DFT results

Formula  Space group  Theory  Result
C10H14CuIS2  C2/m  r²SCAN+rVV10  CBM effective mass 3.50 m0
CGa$_{2}$Hf$_{4}$N  P-3m1, No. 164  DFT (r2SCAN)  calculated band gap 0.00 eV